## monoclinic AlScN₂ (space group C2/m), +3% biaxial strain in the (100) plane, other dimensions held
SevenNet-l3i5 (machine-learned potential) results
strain-induced change in total energy: 27.28 meV/atom
average in-plane stress (tensile positive): 13.10 GPa